Computed values

The band of the O-H stretch of weakly hydrogen-bonded OH bonded to Si (the higher in wavenumber of 2 such; 3 modes per cell) at the reacting site before the step O-H* + Hf(OiPr)4 → O-Hf(OiPr)3* + iPrOH on α-cristobalite SiO2(101) with 4.9 single silanols per nm² (1.6 nm² cell) was studied in GGA-PBEsol (remark: not checked against measurements), where its out-of-plane IR intensity per cell equals 4.0 km/mol.